Computed values

Q: What does r2SCAN+U give for manganese chromate (MnCrO4) (Cmcm)?
A: The highest magnetic moment on any atom is 4.06 μB and the magnetization is 0.77 T.
In experiments on Mn0.5Cr0.5O2 (alloy, orthorhombically distorted rutile, CaCl2 type, Pnnm), the saturation moment per atom is 0.107 μB.

Task: estimate the r2SCANh result for potassium aluminum sulfide (KAlS2) (I-42d).
Answer: magnetic moment 0.00 Bohr magnetons per atom

Task: estimate the HSE06 result for TiSnF8 (Cmmm).
Answer: computed energy gap 5.95 eV

Q: What does r2SCAN with independent particles and HSE06's gap, at 589 nm give for lutetium magnesium titanium oxide (Lu2MgTiO6) (P2_1/c) (gap: HSE06, wavelength: 589, thickness: 500)?
A: The sub-direct-gap refractive index n(589 nm) is 2.12 and the double refraction at 589 nm (if that is longer than the direct-gap wavelength) is 0.048.